Simulation summary

Calculations on S on O's site next to interstitial Cu in monoclinic HfO2 (space group P21/c) (charge +2, spin 1/2, on the O site with 3 Hf at a mean 2.08 Å, about C1 symmetry) with PBEsol on HSE06 geometries yield a spin population summed over all Cu atoms of 0.44 electrons, a spin population summed over all Hf atoms of 0.01 electrons, a spin population summed over all O atoms of 0.39 electrons and a spin population summed over all S atoms of 0.17 electrons.
Calculations on the reaction CH3CH(CH3)OH* → CH3CH(CH3)O* + H* on Mo(110) precovered with 2.3 acac per nm² (1.75 nm² cell, acac: acetylacetonate) with rev-vdW-DF2 (remark: the layer has a lower arrangement that the search missed) yield an O-H separation at the saddle point for the dissociating bond of 1.21 Å, a ν‡ (magnitude of the imaginary frequency, fixed slab) of 1228 cm^-1, a q_Bader(ads) at the TS of -0.33 e and a ZPE correction to Ea,fwd of -0.19 eV.
Calculations on B(Si)–Mg(Si) in beta-silicon nitride (space group P6_3/m, hexagonal) (charge 0, spin 1/2, about C1 symmetry, nucleus: Si with 4 N at 1.70 to 1.85 Å, 1.85 Å from the atom with the most spin) with r²SCAN on HSE06 geometries (remark: the isotropic part lacks core polarization) yield an isotropic part of the ²⁹Si hyperfine tensor of 22.9 MHz and a ²⁹Si anisotropic HFCC A_aniso (A∥ = A_iso + 2A_aniso) of 0.77 MHz.
With ωB97X-D3(BJ), we obtain for the first-order saddle point on the gas-phase protolysis pathway from Mo(CH2CHCH2)4 + HCl to Mo(CH2CHCH2)3Cl + CH3CHCH2 (reaction step 1 of 2 on the singlet potential energy surface) a Mo–C distance (bond broken in the reaction) of 2.28 Å, a Mayer bond order (MBO) of the Mo–C bond cleaved during the reaction of 1.57, a H–Cl distance (bond broken in the reaction) of 1.71 Å, a Mayer bond order (MBO) of the H–Cl bond cleaved during the reaction of 0.47, a d(Mo–Cl) for the bond formed by the reaction of 3.89 Å and a Mayer bond order for the molybdenum–chlorine bond established in the course of the reaction of 0.06.